First-principles data

cubic Co3Ga (Fm-3m) by DFT (r2SCAN) => electronic DOS in a window of about ±0.2 eV centered on the Fermi energy 0.819 states/eV per atom, average Fermi velocity 3.279 10⁵ m/s, spin polarization near EF -63.21 %, maximum local spin moment 2.063 μB